cubic Y3AlC (Pm-3m, #221); r2SCAN (remark: doubtful: differences from other cells or methods may come from unequal k-meshes, smearings or other settings; without LO-TO splitting); ω_max(Γ) 336 cm^-1
orthorhombic Zn2ZrO4 (Imma, #74); r2SCAN (remark: without LO-TO splitting); ω_max(Γ) 668 cm^-1
rock-salt thallium bromide; r2SCAN (remark: without LO-TO splitting); ω_max(Γ) 56 cm^-1 [experimental value: TlBr (Pm-3m): zone-centre TO phonon = 43 cm⁻¹ (table mostly at 300 K)]
Sn6STe5 (P-3m1), at 1 GPa; PBEsol (remark: without LO-TO splitting); ω_max(Γ) 188 cm^-1
orthorhombic TlInZnSiTe4 (I222, #23); LDA (remark: without LO-TO splitting); ω_max(Γ) 332 cm^-1
rhombohedral HgInPTe (R3m, #160), lattice fixed to that of HgInPSe; PBEsol (remark: without LO-TO splitting); ω_max(Γ) 323 cm^-1
orthorhombic MgZnS2 (Pmc21, #26); r2SCAN (remark: without LO-TO splitting); ω_max(Γ) 356 cm^-1
inverse Heusler Mn2FeAl (F-43m), on the lattice of Mn2FeGa; r2SCAN (remark: doubtful; without LO-TO splitting); ω_max(Γ) 352 cm^-1
SrMgAg5 (I-4m2), -1.5% uniaxial strain along [001]; PBEsol (remark: without LO-TO splitting); ω_max(Γ) 285 cm^-1
Na2LiO3 (Cm); r2SCAN (remark: without LO-TO splitting); ω_max(Γ) 882 cm^-1
NiAs-type titanium monosulfide, biaxially strained by -2.4% in the (10-10) plane, cell otherwise fixed; HISS (remark: without LO-TO splitting); ω_max(Γ) 397 cm^-1
orthorhombic BeHgZnTe3 (Imm2, #44); revPBE0 (remark: without LO-TO splitting); ω_max(Γ) 444 cm^-1
cubic magnesium selenide (F-43m, #216), lattice fixed to that of MgPo; PET-MAD-S 1.6+D3(BJ) (machine-learned potential) (remark: without LO-TO splitting); ω_max(Γ) 157 cm^-1
shandite-type Ni3In2Se2, -0.75% (11-20) biaxial strain; PET-OMAD-S (machine-learned potential) (remark: without LO-TO splitting); ω_max(Γ) 337 cm^-1
tetragonal Ca3Li2Al (P4/mmm, #123); PBEsol (remark: without LO-TO splitting); ω_max(Γ) 268 cm^-1
hexagonal YCu2Al3 (P6/mmm, #191); HSE06 (remark: without LO-TO splitting); ω_max(Γ) 459 cm^-1